Calculated properties

1. copper (Fm3̄m), (100) cleavage with Be replacing Cu atoms at the fracture plane, 3.92 Be per nm² or 1 per 4 primitive cells of the plane, neutral cell, cut between atomic planes 1.79 Å apart: DFT (r2SCAN) rigid separation energy (at a rigid opening of 0.25 Å) 0.248 J/m², rigid separation energy (at a rigid opening of 0.45 Å) 0.664 J/m², rigid separation energy (at a rigid opening of 0.59 Å) 0.994 J/m², rigid separation energy (at a rigid opening of 0.65 Å) 1.138 J/m², rigid separation energy (at a rigid opening of 0.9 Å) 1.709 J/m², rigid separation energy (at a rigid opening of 1.4 Å) 2.573 J/m²